Computed values

Ca2MoO5 (space group #5); DFT-LDA; calculated smallest direct gap 2.892 eV
CsInI2 (space group #15); r2SCAN meta-GGA; calculated energy band gap 2.6 eV
BTe (space group #42); HSE06+D3; V/N 21 Å3/atom
ScInSe2 (space group #166); PET-OMAD-S (machine-learned potential); elastic stiffness coefficient c44 27.89 GPa; ν_H 0.262; longitudinal sound velocity v_l (polycrystalline) 3.785 km/s; transverse sound velocity v_t of the polycrystalline aggregate 2.148 km/s; θ_D from the mean sound velocity 245.7 K
W2N (space group P63/mmc); r²SCAN-L; V/N 12 Å3/atom
MgAs2O4 (space group C2/m); r2SCAN meta-GGA; formation energy from the elements -1.7 eV/atom
TiMoInC (space group #186); LAK; V/N 15 Å3/atom
ordered Mg0.5Hg0.5S (space group #156); DFT (PBEsol) (remark: without LO-TO splitting); highest optical phonon frequency at Γ 352 cm⁻¹
SrLa2Se3 (space group #164); r2SCAN meta-GGA; intrinsic resistivity at 300 K 55 micro-ohm cm
Sn2Si2Ge (space group R3m), -2.4% uniaxial strain along [0001], other dimensions held; GFN1-xTB (tight binding); E(ε) − E(0) 5.737 meV/atom; axial stress under uniaxial loading (tensile positive) -2.942 GPa
RhPdCu6 (space group #123); GAM; formation energy from the elements 0.0 eV/atom
HfGaAl2 (space group P4/mmm); DFT-LDA; V/N 16 Å3/atom
Y2RhPd (space group Fm-3m); HSE06 hybrid DFT; electronic density of states near the Fermi level (within about 0.2 eV) 0.429 states/eV per atom; Fermi-surface average of v_F 7.856 10⁵ m/s
Rb2Sb2STe2Se (space group #1); DFT (PBEsol); arithmetic mean of the Voigt and Reuss shear moduli 4.70 GPa; Young's modulus (Voigt–Reuss–Hill average) 12.44 GPa; maximum zone-centre vibrational frequency of the computational cell 323.5 cm⁻¹; ν_H 0.322; longitudinal sound velocity v_l (polycrystalline) 2.027 km/s; transverse sound velocity v_t of the polycrystalline aggregate 1.039 km/s
GaAl2N2As (space group I-4m2); DFT (PBEsol) (remark: without LO-TO splitting); highest optical phonon frequency at Γ 584 cm⁻¹
MgCd3S2Se2 (space group #166); SOGGA; V/N 20 Å3/atom